Computed values

Within RPBE//rev-vdW-DF2, the reaction Al(CH3)3* + RhCl(CO)2* → Al(CH3)3Cl* + Rh(CO)2* on Rh(100) (remark: DFT didn't follow the whole path; the top lies below the separated reactants or products) is found to have an activation barrier from the separately adsorbed reactants of 0.09 eV.
the reaction H2* + Cl* → HCl* + H* on Al-terminated γ-TiAl(110) precovered with 11.0 Cl per nm² (surface cell area 1.37 nm²) was studied in rev-vdW-DF2 (remark: this method missed its lab check on clean surfaces' barriers; the surface itself rearranges; the layer rearranges into a lower form than its reference; the layer has a lower arrangement that the search missed; the barrier may be too high, as the path starts above the reactants' lowest state; may include a further rebuilding of the surface; the layer is metastable), where its activation barrier from the separately adsorbed reactants equals 2.97 eV.
Within optB88-vdW//rev-vdW-DF2, the reaction Ir(C2H4)2(Cp)* + O* → Ir(cyclo[CCHCHCHCH])(C2H4)2* + OH* on Ir(211) (remark: the same calculation in rev-vdW-DF2 missed its lab check; an adsorbate's ring lies on the surface, and has nearly left its metal; the barrier may be too low, as DFT didn't follow the whole path; the barrier may be far too high, as the path may not begin at the reactant's lowest pose) is found to have an activation barrier from the separately adsorbed reactants of 2.05 eV.
Within rev-vdW-DF2, the reaction Ni(CH2CHCH2)2* + H* → Ni(CH2CHCH2)* + CH3CHCH2* on Ni/Si-terminated NiSi(010) (axes b < a < c) (remark: this method missed its lab check; a much lower path may exist; only an estimate, as no saddle converged) is found to have an activation barrier from the separately adsorbed reactants of 1.99 eV.
the reaction Ru(CH2CHCHCH2)(PhEt)* + O* → Ru(PhEt)* + CH2CHCHCH2O* on Ru(0001) precovered with 5.0 O per nm² (1.59 nm² cell, PhEt: ethylbenzene) was studied in rev-vdW-DF2 (remark: this method missed its lab check on clean surfaces' barriers; a pose with a barely broken bond is lower; an adsorbed state may be short-lived; the barrier may be far too high, as the path may not begin at the reactant's lowest pose; only an estimate, as no saddle converged), where its activation barrier from the separately adsorbed reactants equals 1.99 eV.
Within r²SCAN+rVV10//rev-vdW-DF2, the reaction Sc(N(CH3)2)3* + H* → Sc(N(CH3)2)2* + HN(CH3)2* on Sc/Si-terminated ScSi(010) (axes c < a < b) (remark: the same calculation in rev-vdW-DF2 missed its lab check; the saddle is only one stage's, and another may be higher; DFT didn't follow the whole path) is found to have an activation barrier from the separately adsorbed reactants of 1.77 eV.
Within rev-vdW-DF2, the step ZrF4* + H* → ZrF3* + HF* on ZrSi2(021) in the setting with c < a < b, Si-terminated (remark: this method missed its lab check; the path's real top is probably higher; only an estimate, as no saddle converged) is found to have an activation barrier from the separately adsorbed reactants of 1.96 eV.
the reaction Si3H8* + F* → SiH3SiH2SiH2* + HF* on Si-terminated MnP-type RhSi(011) (axes b < a < c) precovered with 10.1 F per nm² (surface cell area 1.58 nm²) was studied in r²SCAN+rVV10//rev-vdW-DF2 (remark: the same calculation in rev-vdW-DF2 missed its lab check on clean surfaces' barriers; the surface itself rearranges; the layer rearranges into a lower form than its reference; the layer has a lower arrangement that the search missed; may include a further rebuilding of the surface; only an estimate, as no saddle converged), where its activation barrier from the separately adsorbed reactants equals 2.63 eV.
the surface step Al(CH3)2Cl2* + RuCl3* → Ru(CH3)Cl3* + Al(CH3)Cl2* on the Al/Ru-terminated (110) face of RuAl was studied in optB88-vdW//rev-vdW-DF2 (remark: the same calculation in rev-vdW-DF2 missed its lab check; a bond is so stretched that an adsorbate may be little more than its pieces; close to its periodic image, so may depend on the cell's size; only an estimate, as no saddle converged; the top lies below the separated reactants or products), where its activation barrier from the separately adsorbed reactants equals -0.02 eV.
the NiHCl + H → NiCl + H2 reaction with all species adsorbed on Ni(111) was studied in r²SCAN+rVV10//rev-vdW-DF2 (remark: the same calculation in rev-vdW-DF2 missed its lab check), where its activation barrier from the separately adsorbed reactants equals 1.17 eV.
the HfBr4* + H* → HfBr3* + HBr* step on the (100) surface of HfN with mixed Hf/N termination was studied in r²SCAN+rVV10//rev-vdW-DF2 (remark: the same calculation in rev-vdW-DF2 missed its lab check; freeing the products takes more than this barrier; a reactant or product has no intact minimum), where its activation barrier from the separately adsorbed reactants equals 3.64 eV.
the reaction Co(Me-amd)* + H* → Co* + HMe-amd* on Co/Si-terminated CoSi2(110) (HMe-amd: N,N'-dimethylacetamidine, Me-amd: N,N'-dimethylacetamidinate) was studied in optB88-vdW//rev-vdW-DF2 (remark: the same calculation in rev-vdW-DF2 missed its lab check), where its activation barrier from the separately adsorbed reactants equals 1.13 eV.
Within rev-vdW-DF2, the reaction MoCp2Cl2* + Al(CH3)3* → MoCp2Cl* + Al(CH3)3Cl* on Mo(110) (remark: this method missed its lab check; the barrier may be far too high, as the path may not begin at the reactant's lowest pose; only an estimate, as no saddle converged) is found to have an activation barrier from the separately adsorbed reactants of 0.50 eV.
Within r²SCAN+rVV10//rev-vdW-DF2, the reaction H2O* + O* → 2 OH* on Al/Rh-terminated RhAl(110) precovered with 8.9 O per nm² (surface cell area 1.01 nm²) (remark: the same calculation in rev-vdW-DF2 missed its lab check on clean surfaces' barriers; the surface itself rearranges; the layer rearranges into a higher form than its reference, and a lower one may exist; may include a further rebuilding of the surface) is found to have an activation barrier from the separately adsorbed reactants of 0.46 eV, a reverse activation barrier from the separately adsorbed products of 1.29 eV and an energy of the transition state less that on the clean surface, both relative to the gas of -0.42 eV.
*Zr(C2H5)I3 + *H → *ZrI3 + *C2H6 on ZrAl3(110) (D0₂₃, Al-terminated) was studied in rev-vdW-DF2 (remark: this method missed its lab check), where its activation barrier from the separately adsorbed reactants equals 0.75 eV.
Within r²SCAN+rVV10//rev-vdW-DF2, the reaction NH3* + F* → NH2* + HF* on Al-terminated Ni2Al3(10-11) (remark: the same calculation in rev-vdW-DF2 missed its lab check; a lower minimum lies just before the saddle) is found to have an activation barrier from the separately adsorbed reactants of 1.57 eV.
the Langmuir–Hinshelwood step Ta(CH3)3Cl2* + Al* → Ta(CH3)3Cl* + AlCl* on Al-precovered (17.2 Al per nm²), Al-terminated Al3Ta(110) (surface cell area 1.4 nm²) was studied in RPBE//rev-vdW-DF2 (remark: a lower path, on which other bonds change too, may exist), where its activation barrier from the separately adsorbed reactants equals 0.98 eV.
the surface reaction of adsorbed Al(CH3)3Cl with adsorbed Cu, giving adsorbed Al(CH3)2Cl and Cu(CH3), on the mixed Al/Cu-terminated (001) face of η2-CuAl with axes ordered b < c < a was studied in optB88-vdW//rev-vdW-DF2 (remark: the same calculation in rev-vdW-DF2 missed its lab check), where its activation barrier from the separately adsorbed reactants equals 0.69 eV.